* ZrReS4, neutral S vacancy (site 2 of 3) in a sheet, 36-atom cell: DFT (PBEsol) (remark: doubtful) electron work function 5.58 eV
* tetragonal GdOs2Si2 (space group I4/mmm, #139): DFT (r2SCAN) near-Fermi-level density of states (DOS, window half-width ≈ 0.4 eV) 0.536 states/eV per atom, DOS spin polarization near EF -5.02 %, highest spin moment of any atom 6.819 μ_B
* trigonal ZrTi3Zn8 (space group P3m1, #156), neutral point defect V_Zn (site 1 of 4), 36-atom cell, from the pure elements: r2SCAN+D3(BJ)-ATM ΔEf 1.92 eV
* hexagonal Fe6SiGe2 (space group P-62m, #189): PBEsol+SOC near-Fermi-level density of states (DOS, window half-width ≈ 0.2 eV) 0.662 states/eV per atom, highest spin moment of any atom 2.251 μ_B, maximum magnitude of the site-projected orbital moment 0.061 μ_B
* orthorhombic Co5Pt6Ni(001) (space group Immm, #71), 5.6 Å film: DFT (r2SCAN) net magnetic moment μ 1.20 Bohr magnetons per atom
* B3Si (space group Imma), Rh substituting for Si (site 1 of 2), 1 in 8: DFT (PBEsol) (remark: doubtful: the moment doesn't fit the electron count, so bands are partly filled on this k-mesh) total magnetization of the cell 0.544 μ_B, highest spin moment of any atom 0.175 μ_B
* LiCd2GaSe2S2 (space group Fmm2): DFT (PBEsol) static εr 9.3
* rhombohedral CaHgBr2(11-20) (space group R-3m, #166), 18.7 Å film: MS-PBEl (remark: doubtful: it includes the strain energy of another functional's geometry) surface energy σ 0.23 J m⁻²
* MgLa2Cu3Zn4 (space group P-4m2), neutral Cu vacancy (5-fold site), 30-atom cell, from the pure elements: r2SCAN+SOC (remark: doubtful: it includes the strain energy of another functional's geometry) ΔEf 0.63 eV
* BaLaNO (space group Pmc21): hybrid DFT (HSE06) theoretical maximum gap around the Fermi energy 2.034 eV, theoretical HOMO-LUMO energy gap ΔEHL 2.034 eV
* tetragonal YFe2GeP (space group I4mm, #107), neutral point defect V_Y, 25-atom cell: PBEsol+DMFT long-time d-shell moment in the paramagnet (maximum over sites) 0.346 μ_B, highest instantaneous on-site magnetic moment of the d electrons 1.742 μ_B
* triclinic Ti2Mo2C3 (space group P-1, #2): PET-MAD-S 1.6 (machine-learned potential) atomic volume 11.5 A^3/atom
* tetragonal V3Mo2Ru (space group P4/mmm, #123), point defect Ni_Ru, 1 in 4: DFT (PBEsol) near-Fermi-level density of states (DOS, window half-width ≈ 0.4 eV) 0.821 states/eV per atom
* tetragonal TiNb5W2Co4 (space group I4/mmm, #139): optB88-vdW (remark: doubtful: it includes the strain energy of another functional's geometry) formation energy referenced to the P4/mmm phases of Ti3WCo2 and Nb3WCo2 -2.246 meV/atom
* BaPd4Bi2 (space group P42/mnm), Sb substituting for Bi, 1 in 8: DFT (r2SCAN) near-Fermi-level density of states (DOS, window half-width ≈ 0.4 eV) 0.530 states/eV per atom
* tetragonal YAlSi(110) (space group I4_1md, #109), 4.3 Å film: r2SCAN+SOC (remark: doubtful: it includes the strain energy of another functional's geometry) surface energy σ 1.21 J m⁻²
* hexagonal Ta3S4(0001) (space group P6_3/m, #176), 6.6 Å film: DFT (r2SCAN) theoretical bandgap 0.00 eV
* AlGeP (space group P3m1), (11-20) surface, 9.8 Å film: DFT (r2SCAN) VBM depth below vacuum 5.23 eV
* tetragonal AgZn2GaS4 (space group I-42m, #121): PET-MAD-S 1.6 (machine-learned potential) shear modulus (VRH average) 25.58 GPa, polycrystalline Young's modulus (Hill) 68.32 GPa, C11 92.43 GPa, C12 59.71 GPa, C13 58.75 GPa, C33 84.91 GPa
* rhombohedral Cs4RbCuSb2 (space group R-3m, #166), neutral point defect V_Sb, 32-atom cell: hybrid DFT (HSE06) theoretical maximum gap around the Fermi energy 0.783 eV, total magnetization of the cell 1 μ_B, highest spin moment of any atom 0.059 μ_B
* trigonal Sc3RuGa2Al3 (space group P31m, #157), neutral point defect H_i, 27-atom cell, from the pure elements: DFT (PBEsol) (remark: doubtful: a label or description may not fit the structure that was computed) ΔEf -0.43 eV
* monoclinic Pd2AsSe (space group P2_1/c, #14): DFT (PBEsol) Debye temperature derived from elastic moduli 232.4 K
* cubic HfRhCoGa (space group F-43m, #216): OFR2 net magnetic moment μ 0.25 Bohr magnetons per atom
* tetragonal FeCu8(100) (space group I4/mmm, #139), 7.6 Å film: optB88-vdW (remark: not the ground state) near-Fermi-level density of states (DOS, window half-width ≈ 0.2 eV) 0.733 states/eV per atom, highest spin moment of any atom 2.701 μ_B